First-principles data

Al48N48:Sn at a strain of +2%; HSE (32% exact exchange); formation energy relative to the unstrained binary compounds 8 meV per cation
Al37Ga4In4B3N48 doped with carbon; HSE (32% exact exchange); formation energy relative to the unstrained binary compounds 182 meV per cation
Ge in Al20Ga26B2N48 at −1.5% strain; HSE (32% exact exchange); formation energy relative to the unstrained binary compounds 111 meV per cation
Al30Ga18N48:S at a strain of +1%; HSE (32% exact exchange); formation energy relative to the unstrained binary compounds 7 meV per cation